BaSrNBr in R3m by DFT (LDA) -> calculated band gap 1.7 eV
CoPdCu2N in No. 123, -1.5% isotropic strain within the (001) plane by r2SCAN+SOC -> calculated band gap 0.0 eV
AgGaCl3Br in No. 1, +2% [100] uniaxial strain, lateral dimensions fixed by HISS -> calculated band gap 5.4 eV
ordered Sc0.5Al0.5N in No. 26, +1.5% [010] uniaxial strain by WC -> calculated band gap 1.4 eV
P in R-3m by HSE06+D3 -> calculated band gap 3.7 eV; vs experimental value: P (bulk phosphorene (black phosphorus)): band gap 0.3 eV (298 K, bulk)
Hf2S in P63/mmc, +0.75% biaxial strain in the (0001) plane by DFT-HSE06 -> calculated band gap 0.0 eV
ScMnRhPt in No. 216 by DFT-HSE06 -> calculated band gap 0.0 eV
Mg2ScNbO6 in Fm-3m by DD-r2SCANH -> calculated band gap 3.2 eV
La4PtIn3 in Pmm2, on the lattice of La4NiIn3 by DFT-r2SCAN -> calculated band gap 0.0 eV
CsNa2InCl6 in No. 146 by DFT-PBEsol -> calculated band gap 3.5 eV
ordered LiGaS1.5Se0.5 in No. 5, +4.5% [001]/[010] shear strain by SCAN -> calculated band gap 3.3 eV
In3NAs2 in No. 156, -2% isotropic strain within the (10-10) plane by DFT-HSE06 -> calculated band gap 0.0 eV
CaCu in Cmcm, on the lattice of CaAu by DFT-HSE06 -> calculated band gap 0.0 eV
In6AlAsSb6 in No. 44 by DFT-HSE06 -> calculated band gap 0.3 eV
Sr3AuN in No. 221 by DFT-r2SCAN -> calculated band gap 0.0 eV
ScPdAg in No. 63 by DFT-r2SCAN -> calculated band gap 0.0 eV